Computed values

HSE06 on r²SCAN geometries predicts that an O atom (bonded to 3 In and 1 Ga; 3.86 Å from the defect) (the higher in coupling of 2 such) at interstitial H (charge -1; as a hydroxyl; nearest metals Ga at 2.3 Å, In at 2.6 Å, Ga at 2.7 Å, In at 3.0 Å and Ga at 3.5 Å) in amorphous InGaO_x (In/Ga = 2/1) (remark: such values missed their lab check; a learned potential made the glass; it may ionize in a larger cell; metals trap two of the electrons, and in HSE06 such forms are almost never as stable as charge +1; includes a lasting rearrangement of the glass) has a quadrupole coupling C_Q of ¹⁷O of 3.07 MHz.
RPBE//rev-vdW-DF2 predicts that Mo(HN(CH3)2)(N(CH3)2)3(NH2) adsorbed on Mo/N-terminated β-Mo2N(001) (remark: the same calculation in rev-vdW-DF2 missed its lab check) has a formation energy (against Mo(s), CH4(g), NH3(g) and H2(g)) of 9.81 eV.